Computed values

When cubic HfO<sub>2</sub>(110) covered by CuAl(11-2) is calculated with r2SCAN+rVV10, the shortest distance across is 1.82 Å and the interface dipole is 2.23 eV.
We ran r2SCAN+rVV10 on Cu<sub>2</sub>O(110) covered by cubic ZnS(110) and found that its shortest distance across is 2.02 Å.
When a film of hexagonal Mg(10-10) on tetragonal Cu2ZnGeS4(001) is calculated with r2SCAN+rVV10, the shortest distance across is 2.41 Å and the interface dipole is -0.954 eV.
When GeS(100) covered by bcc W(100) is calculated with r2SCAN+rVV10, the shortest distance across is 2.42 Å and the interface dipole is 0.562 eV.
When LaAsTe(101) covered by Y<sub>5</sub>Ge<sub>3</sub>(10-10) is calculated with r2SCAN+rVV10, the shortest distance across is 2.68 Å and the interface dipole is -0.797 eV.
When Fd-3m LiGa(111) on R-3 Zn2SiO4(21-31) is calculated with r2SCAN+rVV10, the shortest distance across is 1.80 Å and the interface dipole is -1.56 eV.
When Si(100) covered by GaAs(110), fit 2 is calculated with r2SCAN+rVV10, the shortest distance across is 2.32 Å.
We ran r2SCAN+rVV10 on CsF(100) covered by Ag(100) and found that its shortest distance across is 2.94 Å and its interface dipole is 1.68 eV.